compound, case, functional, remark, "change in electron barrier height, ΔΦB,n (positive = higher EWF) [eV]"
N-for-O substitution in a monoclinic HfO2(001) stack with TiN(111) electrodes on both sides, "mixed Hf/Ti site (2 Hf, 1 Ti), 1.1 Å from the electrode's outermost plane at interface 1, 6.3×10¹³ cm⁻²", GGA-PBEsol, one site in one model; the defect moves or rebonds away from this site; the oxide holds a little charge at the Fermi level; only its sign was checked against measurements, -0.02